Calculated properties

the reaction Zn(C2H5)Cl* → ZnCl* + C2H5* on Mo(110) by harmonic transition-state theory on RPBE//rev-vdW-DF2 (remark: only an estimate, as no saddle converged; a reactant or product has no intact minimum) → log10 k_b (s⁻¹ per site, unit coverages) at 300 °C -1.6
reaction Mo((CH3)3CN)(N(CH3)2)* → Mo(N(CH3)2)* + (CH3)3CN* on Si-terminated Mo5Si3(110) by harmonic transition-state theory on r2SCAN+rVV10//rev-vdW-DF2 (remark: the same calculation in rev-vdW-DF2 missed its lab check on barriers; no saddle was found on the path) → log10 k_b (s⁻¹ per site, unit coverages) at 300 °C 8.8
the reaction SiHI2* → SiHI* + I* on Cu(111) by harmonic transition-state theory on optB88-vdW//rev-vdW-DF2 (remark: the same calculation in rev-vdW-DF2 missed its lab check on barriers; no saddle, as the path falls straight to the products; a reactant or product has no intact minimum) → log10 k_b (s⁻¹ per site, unit coverages) at 300 °C 11.1
reaction RhF6* + Si* → RhF5* + SiF* on Si-terminated MnP-type RhSi(011) (axes b < a < c) by harmonic transition-state theory on optB88-vdW//rev-vdW-DF2 (remark: the same calculation in rev-vdW-DF2 missed its lab check on barriers; the path may rise further; only an estimate, as no saddle converged) → log10 k_b (s⁻¹ per site, unit coverages) at 300 °C -8.2
the reaction AlClI3* → AlI3* + Cl* on Al/Co-terminated CoAl(110) by harmonic transition-state theory on rev-vdW-DF2 (remark: this method missed its lab check on barriers; an adsorbate has partly split; a lower path, on which other bonds change too, may exist; the saddle is mainly another motion than the bond's breaking) → log10 k_b (s⁻¹ per site, unit coverages) at 300 °C -1.8
AlH(CH3)F* dissociation to AlH(CH3)* + F* on the RhAl(110) surface exposing both Al and Rh by harmonic transition-state theory on r2SCAN+rVV10//rev-vdW-DF2 (remark: the same calculation in rev-vdW-DF2 missed its lab check on barriers; a bond is so stretched that an adsorbate may be little more than its pieces; the saddle has no imaginary mode on a rigid slab) → log10 k_b (s⁻¹ per site, unit coverages) at 300 °C 10.3
SiCl3N(CH3)2(ads) → SiCl2N(CH3)2(ads) + Cl(ads) on hexagonal MoSi2(10-11) (Si termination) by harmonic transition-state theory on RPBE//rev-vdW-DF2 (remark: the saddle is mainly another motion than the bond's breaking) → log10 k_b (s⁻¹ per site, unit coverages) at 300 °C -1.3, log10 of the reactive uptake coefficient per gas-surface collision at T = 300 °C -20.5
the reaction Mo(PF3)5* → Mo(PF3)4* + PF3* on Si-terminated Mo3Si(110) by harmonic transition-state theory on RPBE//rev-vdW-DF2 → log10 k_b (s⁻¹ per site, unit coverages) at 300 °C -5.0
surface reaction Ru(PF3)5_ads → Ru(PF3)4_ads + PF3_ads on Ru(0001) with an O precoverage of 7.5 × 10¹⁴ atoms/cm², 1.59 nm² cell by harmonic transition-state theory on rev-vdW-DF2 (remark: this method missed its lab check on clean surfaces' barriers; an adsorbed state may be short-lived) → log10 k_b (s⁻¹ per site, unit coverages) at 300 °C -5.2
surface reaction AlH(CH3)2* + TaCl5* ⟶ AlH(CH3)2Cl* + TaCl4* on the Al-terminated Al3Ta(110) slab by harmonic transition-state theory on RPBE//rev-vdW-DF2 (remark: the program warned about an electronic state) → log10 k_b (s⁻¹ per site, unit coverages) at 300 °C -3.1
elementary step BBB* + * → B2* + B* on Rh(211) by harmonic transition-state theory on optB88-vdW//rev-vdW-DF2 (remark: the same calculation in rev-vdW-DF2 missed its lab check on barriers; the saddle has no imaginary mode on a rigid slab) → log10 k_b (s⁻¹ per site, unit coverages) at 300 °C 8.2
SiBrI2* dissociation to SiI2* + Br* over Si-terminated TiSi(210) (lattice constants b < c < a) by harmonic transition-state theory on optB88-vdW//rev-vdW-DF2 (remark: the same calculation in rev-vdW-DF2 missed its lab check on barriers; a bond is so stretched that an adsorbate may be little more than its pieces; no saddle was found on the path) → log10 k_b (s⁻¹ per site, unit coverages) at 300 °C 10.4
the reaction AlHF2* → AlF2* + H* on Ir(111) by harmonic transition-state theory on r2SCAN+rVV10//rev-vdW-DF2 (remark: the same calculation in rev-vdW-DF2 missed its lab check on barriers; no saddle was found on the path) → log10 k_b (s⁻¹ per site, unit coverages) at 300 °C 13.0, log10 of the reactive uptake coefficient per gas-surface collision at T = 300 °C 0.0
CoCl2* + SiI3* → CoCl* + SiClI3* on CoSi(100) (Co/Si termination) by harmonic transition-state theory on optB88-vdW//rev-vdW-DF2 (remark: the same calculation in rev-vdW-DF2 missed its lab check on barriers; an adsorbate has partly split; only an estimate, as no saddle converged; further bonds break past the saddle) → log10 k_b (s⁻¹ per site, unit coverages) at 300 °C 12.6
splitting of chemisorbed CH3CCH into adsorbed CH2CCH and a hydrogen adatom on Al-terminated RuAl(100) by harmonic transition-state theory on optB88-vdW//rev-vdW-DF2 (remark: the same calculation in rev-vdW-DF2 missed its lab check on barriers) → log10 k_b (s⁻¹ per site, unit coverages) at 300 °C 1.5, log10 of the reactive uptake coefficient per gas-surface collision at T = 300 °C -1.3
SiHCH3(ads) → CH3(ads) + SiH(ads) on TaSi2(10-12) with Si termination by harmonic transition-state theory on optB88-vdW//rev-vdW-DF2 (remark: the same calculation in rev-vdW-DF2 missed its lab check on barriers) → log10 k_b (s⁻¹ per site, unit coverages) at 300 °C 2.7